Simulation summary

According to LAK on r2SCAN geometries, an In atom (bonded to 5 O at 2.10 to 2.14 Å) in In-Zn-O in the amorphous phase (In:Zn at. ratio 5:1) (defect-free, quenched sample 7) (remark: such values missed their lab check, which had only other elements; a learned potential made the glass) has a C_Q(¹¹⁵In) of 279 MHz. According to ωB97M-V/SMD//B3LYP-D4, the aqueous oxidation of the Si-Sb bond of Si(OH)3-SbH2 (a cluster model of antimony-doped silicon) by H2O2 (3 further explicit waters, etchant at 1 mol/L, multistep oxidation) (remark: this method missed its lab check) has a ΔG‡ component at 25 °C from the electronic energy in vacuum of -38.8 kJ mol⁻¹, a contribution of implicit solvation to the free energy of activation at 25 °C of 75.8 kJ mol⁻¹, a ΔZPE term of the free-energy barrier ΔG‡ at 25 °C of 7.2 kJ mol⁻¹, a thermal enthalpy part of the Gibbs energy barrier at 25 °C of -5.3 kJ mol⁻¹ and a -TΔS term in the Gibbs free energy barrier at 25 °C of 63.0 kJ mol⁻¹. At the r2SCAN level, an As dangling bond (backed by two Ga and one As) with added F near the interface of Al2O3 on As-terminated GaAs(001) (1.2 Å into the GaAs from interface 2, the lower As-terminated (001) face of GaAs against Al2O3) (remark: one site in one model; the site was built around H, so may be tight; a lower structure may be missing; the passivant doesn't stay bonded at the defect; the defect moves or rebonds away from this site; its depth differs with its charge; not checked against measurements) shows a binding energy with respect to free atomic fluorine for a mid-gap Fermi level in GaAs (positive means favourable) of 4.54 eV and a fluorine binding energy referenced to the isolated atom in the n-type limit (Fermi energy at the CBM of GaAs, positive if favorable) of 4.97 eV. At the r2SCAN level, Pd_{i} diffusion in MoC (P-6m2) shows a Q_Bader(Pd), lowest-energy state of -0.42 e, a Pd magnetic moment in the lowest-energy configuration of 0 Bohr magnetons, a relaxation volume Ω_rel of the lowest-energy state of 18.9 Å³, a nearest palladium-carbon separation in the lowest-energy state of 2.01 Å and a nearest palladium-molybdenum separation in the lowest-energy state of 2.34 Å. At the r2SCAN level, a Ga atom (bonded to 5 O; 3.79 Å from the defect) at an O vacancy (charge 0; the missing O was bonded to 1 In and 2 Ga; nearest metals In at 1.5 Å, Ga at 1.9 Å, In at 3.2 Å, Ga at 3.2 Å and Ga at 3.4 Å) in In-Ga-O in the amorphous phase (In:Ga at. ratio 2:1) (remark: such values missed their lab check; a learned potential made the glass; includes a lasting rearrangement of the glass) shows a ⁷¹Ga quadrupolar coupling constant C_Q of 14.2 MHz and a η (EFG) of 0.51. At the PBEsol (partly with r2SCAN force constants) + T-matrix and Boltzmann transport level, As substituting for Se in ZnSe (charge -1, no free-carrier scattering) (remark: the same calculation in r2SCAN missed its lab check on dopants that give free carriers; the defect's scattering is probably a little low; the change in the bonds probably reaches beyond the atoms calculated) shows a critical defect concentration for a 10% drop in κL at 300 K of 2.6e+20 per cm³. According to rev-vdW-DF2, the reaction Si3H8* → SiH3SiHSiH3* + H* on Co/Si-terminated CoSi(100) precovered with 1.9 (Cp) per nm² (1.56 nm² cell) (remark: not checked against measurements; an adsorbate has partly split; an adsorbed state may be short-lived; it may split as it lands) has a ΔEr (each adsorbed species calculated separately) of -0.48 eV. According to PBEsol on r2SCAN+rVV10 geometries, an unsupported 5-cation-layer Hf0.5Zr0.5O2 (101) slab cleaved from the tetragonal P42/nmc phase (indexed on a 3.6 × 3.6 × 5.2 Å cell, Hf and Zr in alternate planes, with 2 H2O taken up on each face per 45 Å² cell) (remark: not checked against measurements; it may have no barrier to the lower form; sensitive to the arrangement of H; only metastable) has a magnitude of the vacuum-level step across the film of 0.16 eV. According to PBEsol ΔSCF on HSE06 geometries, a Si atom (bonded to 4 O at 1.61 to 1.63 Å; 5.2 Å from the defect's centre; 1.4 Å into the amorphous SiO2 from the interface) at interstitial H (charge 0; spin moment 1 μB; 0.9 Å into the amorphous SiO2 from the interface) in a stack of SiO2/strained-Si0.75Ge0.25(001) (in-plane lattice constant of Si) (remark: atoms' shifts narrowly missed their lab check; one small model of the interface; the alloy is an ordered stand-in; the mean of any spin-split line; the frozen core made Si's shifts 12% too large in test molecules; includes this model's interface dipole) has a ΔEB(Si 2p) with respect to the mean EB inside the Si0.75Ge0.25 without the defect of 3.40 eV. According to r2SCAN+rVV10, iPrOH adsorbed on hydroxylated wurtzite ZnO(0001), with 5.6 bridging OH per nm² (coverage 0.92 per nm², intact) (remark: the slab has an unscreened polarization field; at best metastable, as a reacted form is lower in r2SCAN+rVV10; a bond of the surface opens) has a slab deformation energy of 0.72 eV, an E_def(adsorbate) of 0.39 eV, an E_int between the deformed adsorbate and surface of -2.43 eV and a nonlocal correlation contribution to the adsorption energy (dispersion) of -0.31 eV. According to PBEsol + harmonic transition-state theory on rescaled r2SCAN geometries and vibrations, an extra He atom in amorphous TaN (mean over cells, no tunneling) (remark: not checked against measurements; one hop may have a higher saddle; an unconverged hop may be higher; the chain of hops may not join up in DFT; mostly host atoms move at a saddle, so the prefactor is poor; for H in metallic glasses such barriers are mostly above the measured ones; a learned potential made the glass; may be off by several orders of magnitude) has a log10 of the diffusion coefficient in m²/s at 25 °C of -57.9, a log10 of the diffusion coefficient in m²/s at 100 °C of -47.6 and a log10 of the diffusion coefficient in m²/s at 400 °C of -29.4. At the r2SCAN level, Ti2N(100) (P4_2/mnm) (anti-rutile-type structure, 19.7 Å slab, with a stepped cut in a cell of 3.02 × 9.87 Å, on one of the slab's two faces, for the Ti atom 2.38 Å below the outermost atom) (remark: r2SCAN probably overstates the clean faces' magnetism) shows a Bader effective charge Q of 0.95 e, a shortest Ti-N interatomic distance of 2.086 Å and a site-resolved magnetic moment of 0.08 Bohr magnetons. At the r2SCAN+rVV10 level, a single nitrogen atom on a suspended single-layer 1H-WS2 membrane with one sulfur atom missing from its upper side (remark: r2SCAN+rVV10 missed the one such barrier measured; a lower path may be missing) shows an energy at the translocation transition state referenced to the gas-phase atom of 1.32 eV, a transition-state energy for crossing the sheet vs. ½ N2 of 6.09 eV and an energy at the transition state for passing through, with respect to adsorption on the pristine sheet of 2.23 eV. According to RPBE on r2SCAN geometries, Mn_{i} diffusion in ZrC (Fm-3m) (remark: not checked against measurements) has an Em (3D) of 1.02 eV and a solution energy at the highest saddle point, relative to bulk Mn of 6.58 eV. At the ωB97M-V/SMD//B3LYP-D4 level, water-induced Si–Si bond scission in the SiF3-SiH(SiH3)2 cluster model of silicon in aqueous solution (3 further explicit waters, in pure water, associative path) (remark: this method missed its lab check) shows a Gibbs free energy of the third intermediate (adduct) relative to the separated reactants at 25 °C of 8.2 kJ mol⁻¹, a Gibbs energy of the fourth transition state relative to the separated reactants (Si-Si breaks and 2 H transfers, 25 °C) of 75.6 kJ/mol and a relative Gibbs energy of the post-reaction complex (25 °C, separated reactants as zero) of -85.5 kJ mol⁻¹. According to rev-vdW-DF2, MoBr2 adsorbed on Mo/Si-terminated tetragonal MoSi2(110) (remark: this method missed its lab check) has a formation energy E_f with respect to solid molybdenum and gaseous HBr and H2 of -2.57 eV. According to transition-state theory on r2SCAN+rVV10, the reaction SiH2Cl* → SiH2* + Cl* (decomposition of an adsorbed fragment; the group's Cl moves to a surface Ge atom that is three or more bonds from its site, and its Si atom bonds to a surface Ge atom that is two bonds from its site) at the two atoms of one dimer (Ge-SiH2Cl and Ge-Cl) on otherwise clean Ge(001)-2×1 under +1.5% in-plane strain (2.64 nm² cell) (remark: this method missed its lab check on barriers; a state with two lone dangling bonds may have a lower, spin-polarized form; may be too high, as neighbouring dimers tilt alike at a saddle) has a log10(k/s⁻¹) at 300 °C of 2.7, a log10(k/s⁻¹) at 400 °C of 4.1 and a log10(k/s⁻¹) at 500 °C of 5.1. At the LAK on r2SCAN geometries level, an O atom (bonded to 3 Ga and 1 Zn; 2.97 Å from the defect) at an O vacancy (charge 0; the missing O was bonded to 2 Ga; nearest metals Ga at 1.7 Å, Ga at 1.7 Å, Zn at 2.7 Å, Ga at 2.9 Å and Zn at 3.1 Å) in non-crystalline In–Ga–Zn oxide with [In]:[Ga]:[Zn] = 1:4:1 (remark: such values missed their lab check; a learned potential made the glass) shows an oxygen-17 quadrupolar coupling C_Q of -2.72 MHz. According to r2SCAN on r2SCAN+rVV10 geometries, the reaction Si-O + HBr → Si-Br + H-O of one molecule with one Si-O bond in amorphous MgSiO3 (at one 1.64 Å bond picked for a low transition state, with the attacked Si bonded to 4 O, and the leaving O to 1 Si and 2 Mg at angles of 116° and 134° to the bond) (remark: the same calculation in r2SCAN+rVV10 missed its lab check on reaction energies; a learned potential made the glass; other bonds change too; the search is unsure in glasses with a metal) has an overall reaction energy from the free gas molecule and guest-free glass to the product (negative if downhill) of 1.23 eV. At the r2SCAN+rVV10 level, one Zr atom on free-standing monolayer 1H-MoTe2 with O in place of one Te of the upper face (where it lands from above) (remark: this method missed its lab check) shows a height relative to the layer mid-plane (negative below) of 2.20 Å. According to r2SCAN ΔSCF on r2SCAN+rVV10 geometries, an O atom (bonded to C, and to Mg of the surface; one of 2 alike) of intact adsorbed CoCp(CO)2 on clean MgO(100) (coverage 0.71 per nm²) (remark: its lab check passed, but had no case like this) has an initial-state contribution to the O 1s core-level shift relative to the substrate peak of 4.76 eV. At the r2SCAN+rVV10//rev-vdW-DF2 level, the reaction Sc(N(CH3)2)3(g) + SiH4(g) → ScSi(s) + CH3NCH2(g) + 2 HCN(g) + 7/2 H2(g) + 2 CH4(g) (remark: this method missed its lab check, putting depositions too far uphill) shows a ΔE_rxn (electronic) of 3.18 eV, a reaction free energy at 200 °C with each gas at 1 bar of -1.60 eV, a reaction free energy at 300 °C with each gas at 1 bar of -2.46 eV and a reaction free energy at 400 °C with each gas at 1 bar of -3.31 eV. At the r2SCAN level, rutile GeO2 (P42/mnm) with Cl on 2.08% of the O sites (1.5×10²¹ cm⁻³) (periodic array of neutral dopants, at the undoped r2SCAN lattice, no spin-orbit coupling) (remark: not checked against measurements) shows a Fermi level relative to the conduction band minimum in the rigid-band model of the undoped host with the same number of electrons of 1.286 eV and a density of states at the Fermi energy for a rigid-band model of the pristine host with equal electron density of 2.3e+21 per eV per cm³. At the PBEsol ΔSCF on r2SCAN geometries level, a complex of B substituting for Si and vanadium substituting for Si in 4H-SiC (P6_3mc) (4H polytype, charge 0, on the Si site with 4 C at 1.89 to 1.90 Å and the Si site with 4 C at 1.88 to 1.89 Å, atom: V with 4 C at 1.90 to 1.96 Å, part of the defect) (remark: such values missed their lab check, which had only other elements; less sure, as charge may have moved towards the hole) shows a core-level shift of the V 2p binding energy, referenced to vanadium (V) substituting for Si in charge state +1 of -0.44 eV. According to harmonic transition-state theory on RPBE//rev-vdW-DF2, the CoSi2(111) surface reaction CoH(PF3)4* → Co(PF3)4* + H* (Si-terminated slab, 16.1 at./nm² of preadsorbed Si) (1.49 nm² cell) (remark: no saddle, and the path may rise further; may be too fast, as any rise to the separated fragments isn't counted) has a log10 of the reaction probability per incident gas molecule at 300 °C of -11.5. At the HSE06 level, Ta substituting for Al in α-Al2O3 (R-3c) (charge +1, spin 1/2, about C1 symmetry, nucleus: Al with 6 O at 1.84 to 1.98 Å, 3.29 Å from the atom with the most spin) shows a ²⁷Al nuclear quadrupole coupling constant (NQCC) of 2.40 MHz, a quadrupole asymmetry parameter of 0.62, an integrated spin magnetization in the atom's Voronoi volume of 0.005 electrons, a net s-electron spin within the atom's projector augmented-wave sphere of 0.002 electrons, a Np↑ − Np↓ in the atom's PAW sphere of 0.002 electrons and a d-projected spin magnetization within the atom's PAW sphere of 0.001 electrons. At the LC-ωPBE-D3(BJ)/SMD//B3LYP-D4 level, the aqueous cleavage of the Si-O bond of Si(CH3)(OH)2-OSiH3 (a cluster model of a low-k organosilicate) by water (6 further explicit waters, in pure water, associative path) (remark: this method missed its lab check; the change with temperature is unreliable) shows a log₁₀(k_TST/s⁻¹) per bond (pure H₂O, 80 °C) of -4.0 and a log₁₀(k_TST/s⁻¹) per bond (pure H₂O, 160 °C) of -2.9. At the rev-vdW-DF2 level, Hf substituting for one Zr atom at a depth of 4.3 Å in Si-terminated ZrSi2(021) (axes c < a < b) (remark: this method missed its lab check on pure metals) shows a substitution energy of Hf for Zr relative to bulk Hf and bulk Zr of 0.29 eV and a segregation energy relative to the equivalent site 4.6 Å below the surface (negative if this site is favored) of 0.01 eV. At the ωB97M-V/C-PCM//B3LYP-D4 level, F⁻-induced Si-Ge bond rupture in Si(OSiH3)2(GeH3)-GeH3 in water, a cluster model of SiGe covered by its native oxide (3 further explicit waters, etchant at 1 mol/L, associative path) (remark: this method missed its lab check) shows an activation free energy from the separated reactants to the first transition state (Si–F bond formation) at 25 °C of 28.2 kJ mol⁻¹. According to ωB97M-V/C-PCM//B3LYP-D4, the aqueous cleavage of the Sc-N bond of Sc(OH)2(H2O)-NHSc(OH)2(H2O) (a cluster model of ScN) by F⁻ (3 further explicit waters, etchant at 1 mol/L, a path on which the metal first binds the new group) (remark: this method missed its lab check; includes the metal's uptake of water; the metal may hold too few waters; forms with a further bridge, which can be much lower, were left out) has a G(reactant complex) − G(separated reactants) at 25 °C of -75.9 kJ mol⁻¹, an activation free energy from the separated reactants to the first transition state (Sc–F bond formation) at 25 °C of -46.8 kJ mol⁻¹ and a relative Gibbs energy of the post-reaction complex (25 °C, separated reactants as zero) of -170.6 kJ mol⁻¹. According to PBEsol on r2SCAN+rVV10 geometries, a self-supporting (101)-cut sheet of tetragonal anatase (I41/amd) TiO2 made up of 6 layers of cations (2×1 cell, bare, doped with 2 La for Ti and 1 O vacancy per 39 Å² cell, dopants in the middle layers) (remark: not checked against measurements) has a solution energy (taking up hexagonal La2O3 and giving off rutile TiO2) of 0.538 eV per La and an abs. change in face-to-face E_vac offset (doped vs. undoped) of 0.49 eV. At the r2SCAN+rVV10 level, perovskite SrTiO3:Ca,Zr (1 Ca_Sr + 1 Zr_Ti per 8 f.u.) (one quasi-random cell, stress-free, space group P1) (remark: not checked against measurements) shows an average bond length at the Zr sites of 2.062 Å, a minimum bond length around Zr of 2.039 Å, a Zr-site ECoN of 6, a max. Zr displacement from ideal site of 0.05 Å and a max. O displacement from ideal site of 0.46 Å.